Simulation summary

## rutile titania, (110) plane strained biaxially by -1.5%
GW (G0W0 from PBE) results
calculated bandgap energy: 3.31 eV
expt.: unstrained TiO2 (rutile, P42/mnm): band gap 3.05 eV (crystalline)

## HfTiNb2Si4 (Pm)
PET-OMat-S (machine-learned potential) results
ΔEf: -0.70 eV/atom

## SnSiO4 (Cmmm), (010) plane strained biaxially by +2.4%
RPBE results
remark: without LO-TO splitting
highest optical phonon frequency at Γ: 746 cm^-1

## TiCuSb (P63/mmc), on the lattice of TiCuBi
DFT (PBE) results
nearest-neighbor distance averaged over all atoms: 2.785 angstrom
average nearest-neighbor distance at the 11-coordinate Sb site: 2.957 angstrom

## rubidium potassium zinc fluoride (RbKZn2F6) (P4/mmm)
DFT (PBEsol) results
remark: doubtful
hole effective mass mh* harmonically averaged over directions: 1.147 m_0

## HfSTe, sheet, ε_biax = -0.5% in plane
DFT (PBEsol) results
remark: without LO-TO splitting
highest optical phonon frequency at Γ: 299 cm^-1

## Cs5Fe2MnO6 (I-42d)
PBE+U results
mean atomic volume: 23.7 Å³/atom

## rock-salt tin(II) sulfide (Fm-3m)
WC results
remark: doubtful: it includes the strain energy of another functional's geometry
ΔE (vs. Cmcm phase): 26.97 meV/atom